First-principles data

Experiment gives CoNi3 (Fm-3m) a saturation moment per atom of 0.9 μB (extrapolated to 0 K and infinite field, magnetic induction). Calculations on rhombohedral CoNi₃ [#166] with DFT-LDA yield a net magnetic moment of 0.82 μB per atom.

With r2SCAN meta-GGA, we obtain for orthorhombic MnFe₂Ni₉ [#65] a net magnetic moment of 1.37 μB per atom.